- ordered Sn0.5Ge0.25Si0.25 [R3m, No. 160]: DFT-r2SCAN mean atomic volume 28 Å³/atom
- MnP-type FeP [Pnma]: DFT (LDA) (remark: doubtful: the average over energy may be far from the value at the Fermi level itself, and can even change the other way) density of states within about 0.4 eV of the Fermi energy 0.483 states/eV per atom
- ZnAl [Fd-3m]: WC mean atomic volume 16 Å³/atom
- AlB5P6 [P-62m, No. 189], P = 6 GPa: GFN1-xTB (tight binding) mean atomic volume 15 Å³/atom
- ordered NiGe0.5Si0.5 [Pmm2, No. 25], +1.5% strain applied along the [100] axis: DFT-PBEsol unit-cell edge length a 3.118 Å, b 3.273 Å, c-axis length 14.22 Å, ρ 7.487 g cm⁻³, average nearest-neighbor distance ⟨d_NN⟩ 2.321 Å, shortest bond length from Ge to its first coordination sphere 2.366 Å
- Al2Sb7Sc5 [C2/m, No. 12]: DFT-r2SCAN Sb-site bond length averaged over the 6 nearest neighbours 2.935 Å
- ordered Hf0.25Ti0.75O2 [C222, No. 21]: PBEsol+U electron effective mass 0.73 mₑ
- BNi6Pb2 [P-62m, No. 189]: MACE-MPA-0 (machine-learned potential) mean atomic volume 14 Å³/atom
- zinc-blende AlP [F-43m], +1.2% uniaxial strain along [110]: DFT-PBE (remark: doubtful: the result may have an error that comes from the set-up or the analysis) electron effective mass 0.34 mₑ
- ordered WS0.75Se1.25 [P3m1, No. 156], +0.75% strain applied along the [0001] axis: HSE06@PBE computed electronic band gap 1.2 eV
- MgCdTe2 [I-42d]: DFT-PBE lowest Γ-point phonon frequency excluding acoustic modes (imaginary reported as negative) 41.64 cm⁻¹, mean electronic dielectric constant ε_∞ 6.818
- PbTiCSe [R3m], -1.5% biaxial strain in the (0001) plane: rev-vdW-DF2 unit-cell edge length a 3.741 Å, c-axis length 23.85 Å, ρ 5.963 g cm⁻³, average nearest-neighbor distance ⟨d_NN⟩ 2.156 Å, shortest bond length from Ti to its first coordination sphere 1.851 Å, longest Ti–X distance (X = first-shell neighbor) 1.851 Å